Q: What does PET-OMat-S (machine-learned potential) give for K2TiMoO6 (P4/mmm)?
A: The cell volume per atom is 12 Å3/atom.